HSE06 hybrid DFT gives cubic SiAs4Se8 [F-43m, No. 216] a theoretical direct band gap of 1.75 eV and a theoretical band gap with SOC of 0.99 eV.

r2SCAN meta-GGA gives tetragonal EuRh2Ge2 [I4/mmm, No. 139] an average interband contribution to Im(ε) in the 800–2500 nm range of 30.

r2SCAN shifted to the HSE06 gap gives monoclinic KAuH2F8 [C2/m, No. 12] a RI (long-wavelength limit) of 1.56, an ε∞ of 2.44, a real refractive index (589 nm) of 1.59, a long-wavelength Δn of 0.059, a 589 nm birefringence of 0.062 and an Abbe's number of 28.

r2SCAN+U+rVV10 gives rhombohedral Tl2MnSnCl6 [R-3, No. 148] a splitting between the top valence band and the next same-spin band of 0.32 eV.

r2SCAN meta-GGA predicts that monoclinic Y2Ta2C3 [C2/m, No. 12] has a CIELAB lightness of 71, a CIELAB red-green coordinate a* of -3, a CIELAB yellow-blue coordinate b* of 7 and a CIELAB chroma C* of 7.

r2SCAN meta-GGA predicts that YZrRu2 [P4/mmm] has a real dielectric function ε1(633 nm) of 0.63 and an imaginary part of the dielectric constant at a wavelength of 633 nm of 20.

r2SCAN meta-GGA gives tetragonal Mg2Pt8As [P4/mmm, No. 123] a spectral width of the indefinite-permittivity range of 0.00 eV and an average interband contribution to Im(ε) in the 800–2500 nm range of 40.

r2SCAN meta-GGA gives cubic copper(I) arsenide (Cu3As) [I-43d, No. 220] an E_form of 0.00 eV atom⁻¹. Experimentally, Cu3As (phase not stated) has a formation enthalpy of -2.8 kcal/mol, or -0.0304 eV/atom (298 K).

r2SCAN meta-GGA gives Ba2Mg12Pt7 [P-6] a minimum Mg–Pt interatomic distance of 2.59 Å and a minimum Ba–Pt interatomic distance of 3.39 Å.

r2SCAN meta-GGA predicts that monoclinic Sm3ONSe2 [C2/m, No. 12] has a conduction-band effective mass of 0.98 mₑ.

r2SCAN with spin–orbit coupling gives orthorhombic tin(II) oxide (SnO) [Pmn2_1, No. 31] a spin-orbit-induced spin splitting in the valence band of 1 meV, a valence-band spin-splitting coefficient α of 0.05 eV Å and a CB spin splitting of 150 meV.

r2SCAN meta-GGA gives MgSnP2O7 [P-1] a K0 of 58 GPa.